First-principles data

We ran r²SCAN on CaSc2O4 (Pnma) (+5.4% shear strain between [100] and [010]) and found that its calculated lowest direct band-gap energy E$_{dir}$ is 4.018 eV.
When magnesium aluminium oxide spinel (Fd$\bar{3}$m) (-1.5% (110) biaxial strain) is calculated with r²SCAN, the elastic strain energy is 5.951 meV/atom and the direction-averaged in-plane stress σ$_{ip}$ (positive for tension) is -6.527 GPa.
When FeHfSi (P4/nmm) is calculated with r²SCAN, the mass density is 9.764 g/cm^3, the ⟨d$_{NN}$⟩ is 2.436 Å, the a-axis lattice constant is 3.819 Å and the average distance from the Hf site to its 10 nearest neighbors is 2.797 Å.
We ran GGA-PBEsol on AgCu$_{4}$Pt$_{2}$Ru (R$\bar{3}$m) (+0.5% (11$\bar{2}$0) biaxial strain) and found that its electronic density of states near the Fermi level (within about 0.2 eV) is 0.752 states/eV per atom, its spin polarization around the Fermi energy is -20.88 %, its maximum site-projected spin moment is 1.291 μB, its elastic strain energy is 0.515 meV/atom and its direction-averaged in-plane stress σ$_{ip}$ (positive for tension) is 1.622 GPa.
When AlCoPt (P$\bar{6}$2m) is calculated with r²SCAN, the mean atomic volume is 13.5 Å3/atom.
When C8H8O2Se2 (P-1) is calculated with r²SCAN (remark: doubtful: it includes the strain energy of another functional's geometry), the ΔH$_{f}$ is -0.16 eV per atom.
When Ga$_{4}$Mn$_{2}$RhRu$_{5}$ (Cm) (+2% (010) biaxial strain) is calculated with HSE (remark: not the ground state), the net magnetization is 0.50 Bohr magnetons per atom.
When Co$_{2}$Hf$_{3}$Ni$_{2}$Si$_{5}$ (Pmm2) (P = 8 GPa) is calculated with r²SCAN, the mean atomic volume is 14.5 Å3/atom.
We ran r2SCAN+rVV10 on O$_{8}$Pb$_{5}$Si (P$\bar{1}$) and found that its ΔH$_{f}$ is -1.58 eV per atom.
We ran GGA-PBEsol on Pb$_{4}$S$_{2}$Se$_{3}$Sn (R3m) and found that its calculated band gap is 0.00 eV.
When Ni$_{7}$Si (Fm$\bar{3}$m) (uniaxial [111] strain of +2.4%) is calculated with SevenNet-l3i5 (machine-learned potential), the mean atomic volume is 10.9 Å3/atom.
We ran MACE-MPA-0 (machine-learned potential) on S$_{4}$Sn$_{3}$Te$_{4}$V (C2) and found that its minimum optical phonon frequency ω$_{min}$ at the Γ point (imaginary modes negative) is 35.42 cm⁻¹.